Formula	System	Functional	Remark	Mean O-Nb ICOHP (added O bonded to 4 Nb) [eV]	Mean O-Nb bond order ICOBI (added O bonded to 4 Nb)
initially bare NbN(100) after replacing 10.3 N per nm² with O	0.78 nm² cell	r2SCAN+rVV10	a rebuilt layer, which a real surface needn't reach; from a provisional projection	-3.26	0.42